interstitial F at the coincidence interface of tetragonal MoSi2(110) with O-terminated α-quartz SiO2(0001), one solute atom per 1.59 nm², matched at 9:7 surface cells, rotated by 19°, SiO2 strained by 4.4% and 4% by DFT (PBEsol) (remark: not checked against measurements; an idealized interface, with no sites tried inside the SiO2; the partner has distorted) → energy of the solute at its most stable segregation site minus that at an interstitial site in bulk MoSi2 -6.64 eV